CdInPSe in R3m; r2SCAN meta-GGA; ion-clamped dielectric constant (r²SCAN): 8.17
KMo₂O₄F₅ in Pmn2₁; r2SCAN meta-GGA; ion-clamped dielectric constant (r²SCAN): 2.81
hexagonal GaS; r2SCAN meta-GGA; ion-clamped dielectric constant (r²SCAN): 5.97 [measured: electronic permittivity 5.3 (hexagonal, along c)]
BiCuSnO₂S in P4/nmm; r2SCAN meta-GGA; ion-clamped dielectric constant (r²SCAN): 9.17
ordered Mg₀.₅Zn₀.₅NH₂F in P2₁; r2SCAN meta-GGA; ion-clamped dielectric constant (r²SCAN): 2.15
Mo4PoTe7 in P-3m1; r2SCAN meta-GGA; ion-clamped dielectric constant (r²SCAN): 15.72
olivine-type CaYGaO₄ in Pnma; r2SCAN meta-GGA; ion-clamped dielectric constant (r²SCAN): 3.42
AlZr₃Ti₅WO₂₀ in P1̄; r2SCAN meta-GGA; ion-clamped dielectric constant (r²SCAN): 5.81
Bi₄O₇ (bismuth oxide) in P1̄; r2SCAN meta-GGA; ion-clamped dielectric constant (r²SCAN): 5.84
HgZn₆O₇ (mercury zinc oxide) in R3; r2SCAN meta-GGA; ion-clamped dielectric constant (r²SCAN): 6.21
LiNdSe₂ (lithium neodymium selenide) in R3̄m; r2SCAN meta-GGA; ion-clamped dielectric constant (r²SCAN): 6.37
Tl₄Ti₃S₁₄ (thallium titanium sulfide) in C2/c; r2SCAN meta-GGA; ion-clamped dielectric constant (r²SCAN): 7.79
OsSiTe in Pmn2₁; r2SCAN meta-GGA; ion-clamped dielectric constant (r²SCAN): 17.74
Cu₃ZnGa₂Si₅AsP₁₂ in P1; r2SCAN meta-GGA; ion-clamped dielectric constant (r²SCAN): 12.47
BiAl(AsO₃)(BO₃) in P2₁; r2SCAN meta-GGA; ion-clamped dielectric constant (r²SCAN): 3.40
BeGa2GeN4 in Pmn21; r2SCAN meta-GGA; ion-clamped dielectric constant (r²SCAN): 5.15
BeGaAlO₄ (beryllium gallium aluminum oxide) in Pnma; r2SCAN meta-GGA; ion-clamped dielectric constant (r²SCAN): 3.31
K₁₂Hg₂BiTe₅ (potassium mercury bismuth telluride) in R3̄m; r2SCAN meta-GGA; ion-clamped dielectric constant (r²SCAN): 4.26
Li₂MgC₃ (lithium magnesium carbide) in P4̄n2; r2SCAN meta-GGA; ion-clamped dielectric constant (r²SCAN): 5.58
CdIn₂SnP₄ (cadmium indium tin phosphide) in I4̄2m; r2SCAN meta-GGA; ion-clamped dielectric constant (r²SCAN): 10.08
NaSr₂YMg₈N₈ in C2/m; r2SCAN meta-GGA; ion-clamped dielectric constant (r²SCAN): 5.37
Zn20BeS20 in P1; r2SCAN meta-GGA; ion-clamped dielectric constant (r²SCAN): 5.64
Rb2W2O7 in C2/c; r2SCAN meta-GGA; ion-clamped dielectric constant (r²SCAN): 2.59
Ga₄Sb₂O₉ in Pbam; r2SCAN meta-GGA; ion-clamped dielectric constant (r²SCAN): 4.10